According to r²SCAN, Zr2Te(10-12) surface (P63/mmc, no. 194) has a surface energy per unit area of 1.26 J m-2.
According to r²SCAN, the (101) surface of LaYScAlO6 (P42/n) has a surface energy per unit area of 1.38 J m-2.
According to r²SCAN, the (110) surface of MgHg2ZnS4 (Pmn21) has a surface energy per unit area of 0.30 J m-2.
According to r²SCAN, the (111) surface of TlS (Fm-3m) has a surface energy per unit area of 0.15 J m-2.
At the r²SCAN level, the (311) surface of SrLaScSiO6 (F-43m) shows a surface energy per unit area of 1.37 J m-2.
At the r²SCAN level, the (01-14) surface of Zr2Ta2GaB6 (P3m1) shows a surface energy per unit area of 2.44 J m-2.
According to r²SCAN, Zr2W3Si(100) surface (P4332, no. 212) has a surface energy per unit area of 2.67 J m-2.
According to r²SCAN, FeB-type YPt(210) surface has a surface energy per unit area of 1.15 J m-2.
At the r²SCAN level, TaNiB(112) surface (Pnma, no. 62) (no spin) shows a surface energy per unit area of 3.28 J m-2.
According to r²SCAN, the (113) surface of Pt4InSn (Amm2) has a surface energy per unit area of 1.11 J m-2.
According to r²SCAN, ZrTa2B6(11-26) surface (P6/mmm, no. 191) has a surface energy per unit area of 2.22 J m-2.
According to r²SCAN, Ta5B6(151) surface (Cmmm, no. 65) has a surface energy per unit area of 3.18 J m-2.